Simulation summary

## atomic H adsorbed on Ir(111) precovered with 9.7 O per nm², 1.03 nm² cell
rev-vdW-DF2 results
remark: the layer rearranges into a higher form than its reference, and a lower one may exist; the search may have missed a lower arrangement of the layer
shortest bond from adsorbate H to surface Ir: 1.60 Å